Calculated properties

| compound | symmetry | theory | result | measured |
|---|---|---|---|---|
| KCoO2 | P-3m1 | r²SCAN+U | density ρ 4.86 g cm⁻³ | KCoO2 (tetragonal, P4/nmm): density = 3.65 g/cm³ (powder, directly measured, not X-ray density) |
| PdCl2 | Pnnm | DFT (PBE) | density ρ 3.04 g cm⁻³; energy relative to competing phases 26 meV per atom; atomization energy per atom 2.70 eV/atom | PdCl2 (phase not stated): density = 4 g/cm³ (291 K), cohesive energy = 2.83 eV per atom (heats of formation) |